O at the Σ7 (111) twist grain boundary in fcc Cu, one solute atom per 1.16 nm²
functional: RPBE
remark: the same calculation in r2SCAN missed its lab check
lowest segregation energy, referenced to an interstitial site in bulk Cu (negative values favour segregation): -0.67 eV